Computed values

When HfZrFe4 (P-3m1) is calculated with DFT (PBEsol), the elastic stiffness c13 is 112.3 GPa, the elastic stiffness c33 is 314.6 GPa, the elastic stiffness c44 is 72.47 GPa, the maximum site-projected spin moment is 1.677 Bohr magnetons, the Poisson's ratio (Voigt–Reuss–Hill average) is 0.298 and the polycrystalline longitudinal elastic wave velocity v_l is 5.237 km/s.

When B4P3As (I-42m) is calculated with DFT (PBEsol), the elastic stiffness c13 is 79.47 GPa, the elastic stiffness c33 is 327.4 GPa, the elastic stiffness c44 is 177.4 GPa, the Poisson's ratio (Voigt–Reuss–Hill average) is 0.140, the Vickers hardness (empirical model) is 23.22 GPa and the polycrystalline longitudinal elastic wave velocity v_l is 10.04 km/s.

When Ba2ScAgO4 (P4/mmm) is calculated with DFT (PBEsol), the elastic stiffness c13 is 45.09 GPa, the elastic stiffness c33 is 202.4 GPa, the elastic stiffness c44 is 14.15 GPa, the Poisson's ratio (Voigt–Reuss–Hill average) is 0.331, the polycrystalline longitudinal elastic wave velocity v_l is 4.886 km/s and the isotropic aggregate V_S is 2.457 km/s.

When ordered Ga0.25Al0.75P0.75As0.25 (R3m) is calculated with DFT (PBEsol), the elastic stiffness c13 is 43.61 GPa, the elastic stiffness c33 is 160.7 GPa, the elastic stiffness c44 is 40.25 GPa, the Poisson's ratio (Voigt–Reuss–Hill average) is 0.267, the Vickers hardness (empirical model) is 6.864 GPa and the polycrystalline longitudinal elastic wave velocity v_l is 6.737 km/s.

We ran DFT (r2SCAN) on MgY2 (I4/mmm) (on the lattice of MgLa2) and found that its elastic stiffness c13 is 21.48 GPa, its elastic stiffness c33 is 38.90 GPa, its elastic stiffness c44 is 32.11 GPa, its Poisson's ratio (Voigt–Reuss–Hill average) is 0.211, its polycrystalline longitudinal elastic wave velocity v_l is 3.967 km/s and its isotropic aggregate V_S is 2.401 km/s.

When Kr (P6_3/mmc) is calculated with rVV10, the elastic stiffness c13 is 2.77 GPa, the elastic stiffness c33 is 11.16 GPa, the elastic stiffness c44 is 2.41 GPa and the Poisson's ratio (Voigt–Reuss–Hill average) is 0.284.

When Yb4Bi2O (I4/mmm) is calculated with DFT (PBEsol), the elastic stiffness c13 is 25.38 GPa, the elastic stiffness c33 is 107.4 GPa, the elastic stiffness c44 is 25.23 GPa, the optical transition energy (median) is 3.099 eV, the Poisson's ratio (Voigt–Reuss–Hill average) is 0.230 and the polycrystalline longitudinal elastic wave velocity v_l is 3.092 km/s.

When Gd2Ni2In (P4/mbm) is calculated with DFT (PBEsol), the elastic stiffness c13 is 73.39 GPa, the elastic stiffness c33 is 110.4 GPa, the elastic stiffness c44 is 50.59 GPa, the maximum site-projected spin moment is 6.970 Bohr magnetons, the Poisson's ratio (Voigt–Reuss–Hill average) is 0.315 and the polycrystalline longitudinal elastic wave velocity v_l is 3.835 km/s.

When Fe3Ni4Si (I4/mmm) is calculated with DFT (r2SCAN), the elastic stiffness c13 is 166.2 GPa, the elastic stiffness c33 is 299.9 GPa, the elastic stiffness c44 is 105.7 GPa, the maximum site-projected spin moment is 3.006 Bohr magnetons, the Poisson's ratio (Voigt–Reuss–Hill average) is 0.308 and the polycrystalline longitudinal elastic wave velocity v_l is 5.834 km/s.

We ran HSEsol on Pd2AuSn (P4/mmm) (remark: doubtful: it relaxed to a cell whose proportions differ from the given one's by over 8%) and found that its elastic stiffness c13 is 170.4 GPa, its elastic stiffness c33 is 192.9 GPa, its elastic stiffness c44 is 78.30 GPa, its Poisson's ratio (Voigt–Reuss–Hill average) is 0.411, its polycrystalline longitudinal elastic wave velocity v_l is 3.965 km/s and its isotropic aggregate V_S is 1.544 km/s.

When LaZrNbO6 (P-31c) (on the lattice of LaTiNbO6) is calculated with DFT (PBEsol), the elastic stiffness c13 is 134.3 GPa, the elastic stiffness c33 is 182.3 GPa, the elastic stiffness c44 is 64.87 GPa, the Poisson's ratio (Voigt–Reuss–Hill average) is 0.371, the polycrystalline longitudinal elastic wave velocity v_l is 6.545 km/s and the isotropic aggregate V_S is 2.963 km/s.

When ZnMnGe (P4/nmm) is calculated with DFT (PBEsol) (remark: not the ground state), the elastic stiffness c13 is 75.18 GPa, the elastic stiffness c33 is 251.0 GPa, the elastic stiffness c44 is 36.68 GPa, the maximum site-projected spin moment is 1.931 Bohr magnetons, the Poisson's ratio (Voigt–Reuss–Hill average) is 0.308 and the polycrystalline longitudinal elastic wave velocity v_l is 5.027 km/s.

When AlMnNi2C (P4/mmm) is calculated with DFT (PBEsol), the elastic stiffness c13 is 112.2 GPa, the elastic stiffness c33 is 526.7 GPa, the elastic stiffness c44 is 109.9 GPa, the maximum site-projected spin moment is 0.229 Bohr magnetons, the Poisson's ratio (Voigt–Reuss–Hill average) is 0.280 and the polycrystalline longitudinal elastic wave velocity v_l is 7.643 km/s.

When ordered Ba0.25Sr0.75S (P4/mmm) is calculated with AM05, the elastic stiffness c13 is 17.43 GPa, the elastic stiffness c33 is 115.3 GPa, the elastic stiffness c44 is 23.34 GPa, the Poisson's ratio (Voigt–Reuss–Hill average) is 0.241, the polycrystalline longitudinal elastic wave velocity v_l is 4.894 km/s and the isotropic aggregate V_S is 2.859 km/s.

When Mg2SnSe4 (I-42m) is calculated with SG4, the elastic stiffness c13 is 23.08 GPa, the elastic stiffness c33 is 32.37 GPa, the elastic stiffness c44 is 19.21 GPa, the Poisson's ratio (Voigt–Reuss–Hill average) is 0.311, the polycrystalline longitudinal elastic wave velocity v_l is 3.022 km/s and the isotropic aggregate V_S is 1.584 km/s.

We ran DFT (PBEsol) on Cu2Ag (I4/mmm) and found that its elastic stiffness c13 is 138.3 GPa, its elastic stiffness c33 is 151.9 GPa, its elastic stiffness c44 is 80.71 GPa, its Poisson's ratio (Voigt–Reuss–Hill average) is 0.374, its polycrystalline longitudinal elastic wave velocity v_l is 4.479 km/s and its isotropic aggregate V_S is 2.012 km/s.

When NbCr4Al3 (P4/mmm) is calculated with rVV10, the elastic stiffness c13 is 89.39 GPa, the elastic stiffness c33 is 222.0 GPa, the elastic stiffness c44 is 101.8 GPa, the maximum site-projected spin moment is 2.478 Bohr magnetons, the magnetocrystalline anisotropy energy (positive for an easy axis) is 0.032 meV per atom and the magnetocrystalline anisotropy energy density (positive for an easy axis) is 0.352 MJ/m³.

We ran rVV10 on ordered Na0.5Li0.5VS2 (P-3m1) and found that its elastic stiffness c13 is 33.40 GPa, its elastic stiffness c33 is 143.1 GPa, its elastic stiffness c44 is 44.76 GPa, its Poisson's ratio (Voigt–Reuss–Hill average) is 0.221, its polycrystalline longitudinal elastic wave velocity v_l is 6.584 km/s and its isotropic aggregate V_S is 3.938 km/s.

When AgGa4AlSe8 (P-42m) is calculated with DFT (r2SCAN), the elastic stiffness c13 is 25.44 GPa, the elastic stiffness c33 is 51.48 GPa, the elastic stiffness c44 is 19.25 GPa, the Poisson's ratio (Voigt–Reuss–Hill average) is 0.282, the polycrystalline longitudinal elastic wave velocity v_l is 3.670 km/s and the isotropic aggregate V_S is 2.023 km/s.

When ordered SrSe0.8Te0.2 (I4/m) is calculated with DFT (r2SCAN), the elastic stiffness c13 is 14.31 GPa, the elastic stiffness c33 is 97.32 GPa, the elastic stiffness c44 is 21.14 GPa, the Poisson's ratio (Voigt–Reuss–Hill average) is 0.229, the polycrystalline longitudinal elastic wave velocity v_l is 4.191 km/s and the isotropic aggregate V_S is 2.484 km/s.

When Fe2WCSn (P4/mmm) is calculated with DFT (r2SCAN), the elastic stiffness c13 is 87.02 GPa, the elastic stiffness c33 is 478.8 GPa, the elastic stiffness c44 is 74.54 GPa, the polycrystalline longitudinal elastic wave velocity v_l is 5.514 km/s, the isotropic aggregate V_S is 3.051 km/s and the Debye temperature from elastic constants is 429.4 K.

We ran DFT (PBEsol) on GaCu2Ag (P4/mmm) (on the lattice of AuCu2Ag) and found that its elastic stiffness c13 is 105.2 GPa, its elastic stiffness c33 is 117.2 GPa, its elastic stiffness c44 is 62.61 GPa, its Poisson's ratio (Voigt–Reuss–Hill average) is 0.381, its polycrystalline longitudinal elastic wave velocity v_l is 4.015 km/s and its isotropic aggregate V_S is 1.763 km/s.

We ran DFT (r2SCAN) on HfCr3N2 (P4mm) (remark: doubtful) and found that its elastic stiffness c13 is 29.31 GPa, its elastic stiffness c33 is 341.0 GPa, its elastic stiffness c44 is 127.3 GPa, its maximum site-projected spin moment is 2.656 Bohr magnetons, its Poisson's ratio (Voigt–Reuss–Hill average) is 0.106 and its polycrystalline longitudinal elastic wave velocity v_l is 6.167 km/s.

When MnCo2Ga3 (P4/mmm) is calculated with DFT (r2SCAN), the elastic stiffness c13 is 129.3 GPa, the elastic stiffness c33 is 165.7 GPa, the elastic stiffness c44 is 106.7 GPa, the maximum site-projected spin moment is 3.325 Bohr magnetons, the Poisson's ratio (Voigt–Reuss–Hill average) is 0.300 and the polycrystalline longitudinal elastic wave velocity v_l is 5.318 km/s.